Simulation summary

We ran r²SCAN on MgGeP2 [No. 33] and found that its net magnetic moment is 0.00 μB per atom.
We ran HSE06 on Na2PdTe2 [No. 71] and found that its net magnetic moment is 0.00 μB per atom.
We ran r2SCAN+U on CoTiF8 [Cm] and found that its net magnetic moment is 0.00 μB per atom.
We ran r2SCAN+rVV10 on KAl(CO3)2 [R-3] and found that its net magnetic moment is 0.00 μB per atom.
When BaTaNbO6 [No. 149] is calculated with r²SCAN, the net magnetic moment is 0.00 μB per atom.
When CsZnScSe3 [No. 63] is calculated with r²SCAN, the net magnetic moment is 0.00 μB per atom.
When Cs2AgMoCl6 [No. 225] is calculated with PBE, the net magnetic moment is 0.00 μB per atom.
When Hf3GeO8 [No. 215] is calculated with PBE, the net magnetic moment is 0.00 μB per atom.
When K2CuAuCl6 [No. 14] is calculated with HSEsol, the net magnetic moment is 0.00 μB per atom.
When Na4BeO3 [Imm2] is calculated with HSE06, the net magnetic moment is 0.00 μB per atom.
When RhZn2 [No. 62] is calculated with r²SCAN, the net magnetic moment is 0.00 μB per atom.
We ran r²SCAN on B2SeS2 [No. 11] and found that its net magnetic moment is 0.00 μB per atom.